Simulation summary

Bi2S3 [P21/m] / HSE06 / electron density-of-states effective mass (HSE06): 0.88 mₑ / Nv*K* (electrons, HSE06): 3.6 / HSE06 conduction-band effective mass in the light-mass direction: 0.20 mₑ / effective mass m* of electrons along the axis of largest mass from the HSE06 hybrid functional: 3.80 mₑ / HSE06 minimum direct CB1–CB2 splitting near the CBM: 0.30 eV / assured Fermi surface complexity factor for electrons from HSE06: 3.6
Al3GaAs4 [P63mc] / HSE06 with spin-orbit coupling where it matters, at 300 K / electron density-of-states effective mass (HSE06): 0.50 mₑ
BeGaAsTe [P3m1] / HSE06 with spin-orbit coupling where it matters, at 300 K / electron density-of-states effective mass (HSE06): 0.12 mₑ
Sn2HfS4 [Pbam], carriers: electrons / HSE06 with spin-orbit coupling where it matters, at 300 K / electron density-of-states effective mass (HSE06): 2.12 mₑ
InSiPS [R3m] / HSE06 with spin-orbit coupling where it matters, at 300 K / electron density-of-states effective mass (HSE06): 1.40 mₑ
GaSiTe [R-3m] / HSE06 with spin-orbit coupling where it matters, at 300 K / electron density-of-states effective mass (HSE06): 0.88 mₑ
Sr6HoScB6O18 [R-3] / HSE06 (remark: without spin-orbit coupling) / electron density-of-states effective mass (HSE06): 0.90 mₑ / Nv*K* (electrons, HSE06): 0.8 / HSE06 conduction-band effective mass in the light-mass direction: 0.96 mₑ / effective mass m* of electrons along the axis of largest mass from the HSE06 hybrid functional: 1.16 mₑ / HSE06 minimum direct CB1–CB2 splitting near the CBM: 0.03 eV / assured Fermi surface complexity factor for electrons from HSE06: 0.8
Cu3PSe2S2 [Pmn21] / HSE06 with spin-orbit coupling where it matters, at 300 K / electron density-of-states effective mass (HSE06): 1.48 mₑ